Simulation summary

We ran MACE-MPA-0 (machine-learned potential) on PdCo6Au2In3 [P3m1] (remark: doubtful: it relaxed to a cell whose proportions differ from the given one's by over 8%; without LO-TO splitting) and found that its highest zone-center phonon frequency is 240 cm-1.
When HfScCu2Si2 [P21/m] (+2.4% biaxial strain in (100), no Poisson relaxation) is calculated with DFT-r2SCAN (remark: doubtful), the energy relative to the unstrained cell is 17.98 meV/atom.